First-principles data

hexagonal La2O3, clean (0001) surface, ordered monolayer of the sulfonic acid C4H10O3S (R-SO3H → RSO3* + H*, R = butyl, H* on a surface anion), molecules packed at 3.74 per nm², 2 to a cell | r2SCAN+rVV10 on rev-vdW-DF2 geometries (remark: not checked against measurements; includes a rearrangement of the surface) | monolayer formation energy per molecule from the uncoated substrate and the vapor (negative values favorable): -3.13 eV
bare Ta(110) substrate, ordered monolayer of the phosphonic acid C2H7O3P (R-PO(OH)2 → RPO3H* + ½ H2, R = ethyl), molecules packed at 4.35 per nm², 1 to a cell | BEEF-vdW on rev-vdW-DF2 geometries (remark: not checked against measurements) | monolayer formation energy per molecule from the uncoated substrate and the vapor (negative values favorable): -2.79 eV | work function of the surface without the monolayer: 5.01 eV